First-principles data

Task: estimate the DFT (r2SCAN) result for the (100) surface of ZrTiO4 (I-4m2) (7.7 Å film) (remark: doubtful: it includes the strain energy of another functional's geometry).
Answer: surface energy 0.78 J/m2